Simulation summary

transition-state theory on r2SCAN+rVV10 run on amorphous carbon-doped silicon oxide (SiCOH) with a methyl/Si molar ratio of two thirds (represented by Si27C18O45H54), one CH4 molecule, at the migration bottleneck of one glass model, centred 1.4 Å from the nearest atom before gas insertion, tightest contact 2.01 Å from guest H to host H (remark: not checked against measurements; the glass is a bond-switching model; what the saddle joins is unconfirmed; the barrier is only a lower bound for its path; one of the path's saddles is unconfirmed, so the barrier may be too low; a lower path may be missing; uncertain by an order of magnitude or more; a real film may be far more permeable) finished: log10 of the permeability in mol/(m s Pa) (that cell's, dilute gas, 25 °C) = -22.5, log10 of the permeability in mol/(m s Pa) (that cell's, dilute gas, 200 °C) = -19.6, log10 of the permeability in mol/(m s Pa) (that cell's, dilute gas, 400 °C) = -18.0
rev-vdW-DF2 run on elementary step SiF2CH3* + * → CH3* + SiF2* on W(110) (remark: not checked against measurements) finished: reaction energy (each species adsorbed separately) = -0.24 eV